Calculated properties

r2SCAN run on rhombohedral Pb2ScSbO6 in R3 finished: optical dielectric constant = 5.41, frequency of the lowest Γ-point optical mode = 45 cm^-1, highest optical phonon frequency for q → 0 including the nonanalytic term = 765 cm^-1, mean polar phonon frequency = 54 cm^-1
r2SCAN+rVV10 run on monoclinic Be3B2C4N4 in C2 finished: low-frequency dielectric constant = 9
r2SCAN+rVV10 run on AcBiTe4 in P4/nmm finished: E_f = -0.9 eV/atom
r2SCAN+rVV10 run on tetragonal KCo2Se2 in I4/mmm finished: width of the energy window where the principal components of Re ε differ in sign = 0.30 eV, C* = 21, perceptual lightness L* = 62, a* (CIE 1976 L*a*b*) = -5, CIE 1976 colour parameter b* = 21, lowest plasma energy E_p over electric-field directions = 0.02 eV
r2SCAN run on cubic NaBiS2 in Fd-3m finished: E_f = -0.9 eV/atom
r2SCAN run on tetragonal RaCaPb2F8 in P4/mmm finished: low-frequency dielectric constant = 29
r2SCAN+rVV10 run on tetragonal LiCeBr5 in I-4 finished: average volume per atom = 32 Å³ per atom
DD-r2SCANH with spin-orbit coupling run on MgCdO2 in R-3m finished: smallest vertical gap relative to the band gap E_g, both from DD-r2SCANH = 0.49 eV